Calculated properties

Pb2NbZrO6 in Fm-3m
functional: GGA-PBE
heat of formation: -2.2 eV/atom

TiCr₃N₂ in Imm2
functional: LAK
remark: doubtful: it includes the strain energy of another functional's geometry
heat of formation: -0.2 eV/atom

ordered InP₀.₂₅Sb₀.₇₅ in Pmm2
functional: PET-MAD-S 1.6 (machine-learned potential)
heat of formation: -0.2 eV/atom

SnCSi₂O₈ in C2
functional: PW91
remark: doubtful: it includes the strain energy of another functional's geometry
heat of formation: -2.0 eV/atom

Pb2TiSnO6 in I4mm
functional: SevenNet-0 (machine-learned potential)
heat of formation: -1.9 eV/atom

LuAuSn in F-43m
functional: PET-OMAD-S (machine-learned potential)
heat of formation: -0.8 eV/atom

AlB₂P₃ in Cmcm
functional: LDA
remark: doubtful: it includes the strain energy of another functional's geometry
heat of formation: 0.1 eV/atom

ordered In₀.₂₅Ga₀.₅Al₀.₂₅Sb in Cm
functional: GGA-PBE
heat of formation: -0.2 eV/atom

Sc₃Ga₃AlN₇ in Cm
functional: GGA-PBEsol
heat of formation: -1.1 eV/atom

MoGeO₄ in Cmmm
functional: LDA
heat of formation: -2.1 eV/atom

HfRuTiN₃ in Imm2
functional: revPBE
remark: doubtful: it includes the strain energy of another functional's geometry
heat of formation: -0.8 eV/atom

GeHf5N8 in Pm
functional: GGA-PBE
heat of formation: -1.2 eV/atom

GeBiSbS₄ in R3m
functional: rev-vdW-DF2
heat of formation: -0.4 eV/atom

HfV₂IrO₈ in C2/m
functional: RPBE
remark: doubtful: it includes the strain energy of another functional's geometry
heat of formation: -2.0 eV/atom

TaW₂Mo₂C₅ in P3m1, P3m1 chemical order, 7% hetero-pairs
functional: LDA
remark: doubtful: it includes the strain energy of another functional's geometry
heat of formation: -0.3 eV/atom

ordered Ta₀.₅Nb₀.₅O₂ in Cmmm
functional: SevenNet-0 (machine-learned potential)
heat of formation: -2.6 eV/atom

Ca₃PbSe₄ in Pmmm
functional: LDA
heat of formation: -1.7 eV/atom

Nb₆Ni₁₆Ge₆Si in Fm3̄m
functional: GGA-PBE
heat of formation: -0.4 eV/atom

Li₄NbAu₃O₈ in C2/m
functional: SevenNet-l3i5 (machine-learned potential)
heat of formation: -1.2 eV/atom

TiNb₃Mo₂C₃ in P3m1
functional: r²SCAN
heat of formation: -0.5 eV/atom

ordered Ba₀.₅Ca₀.₅Hf₀.₅Zr₀.₅O₃ in Pmmm
functional: GGA-PBEsol
heat of formation: -3.3 eV/atom

Mn3InO6 in R3
functional: LDA
remark: not the ground state; doubtful: it includes the strain energy of another functional's geometry
heat of formation: -1.9 eV/atom

ordered Ba₀.₈₇₅Ca₀.₁₂₅HfO₃ in Pm3̄m
functional: GGA-PBEsol
remark: doubtful: it includes the strain energy of another functional's geometry
heat of formation: -3.5 eV/atom

W2Ta2SSe7 in P3m1
functional: MACE-MPA-0 (machine-learned potential)
remark: doubtful: it includes the strain energy of another functional's geometry
heat of formation: -0.7 eV/atom